C12H15Cl3NO5P (P2_1); r2SCAN + spin-orbit coupling; r2SCAN-calculated gap including spin-orbit effects: 4.13 eV
NaLiMoO4 (Cmcm); r2SCAN + spin-orbit coupling; r2SCAN-calculated gap including spin-orbit effects: 4.65 eV